the reaction Ir(Me-amd)(CO)2* → Ir(Me-amd)(CO)* + CO* on Ir(111) precovered with 7.4 Si per nm², 1.61 nm² cell, Me-amd: N,N'-dimethylacetamidinate / harmonic transition-state theory on optB88-vdW//rev-vdW-DF2 (remark: the same calculation in rev-vdW-DF2 missed its lab check on clean surfaces' barriers; the surface itself rearranges; the barrier may be far too high, as the path may not begin at the reactant's lowest pose; may be too fast, as any rise to the separated fragments isn't counted) / log10 of the forward rate coefficient in s⁻¹ at 200 °C: -6.0 / log10 of the forward rate coefficient in s⁻¹ at 300 °C: -2.5 / log10 of the forward rate coefficient in s⁻¹ at 400 °C: -0.1